Simulation summary

When the reaction CHF2CF2(g) → CHF2CF(g) + F(g) (parent molecule: 1,1,2,2-tetrafluoroethyl radical) is calculated with ωB97M-V//ωB97X-D3(BJ) (remark: not checked against measurements), the bond dissociation energy (BDE) at 0 K is 4.71 eV. We ran r²SCAN-D4//ωB97X-D3(BJ) on the reaction InH3(OH2)(g) → InH2(OH2)(g) + H(g) (remark: not checked against measurements) and found that its bond dissociation energy (BDE) at 0 K is 3.00 eV. When the gas-phase dissociation GeMe3(acac) → GeMe2(acac) + CH3 (acac: acetylacetonato) is calculated with B2GP-PLYP-D3(BJ)//ωB97X-D3(BJ) (remark: not checked against measurements), the bond dissociation energy (BDE) at 0 K is 2.47 eV. When the gas-phase dissociation Mo(C4H6)(CO)3 → Mo(C4H6)(CO)2 + CO (ligand: butadiene) is calculated with r²SCAN-D4//ωB97X-D3(BJ) (remark: not checked against measurements), the bond dissociation energy (BDE) at 0 K is 2.13 eV.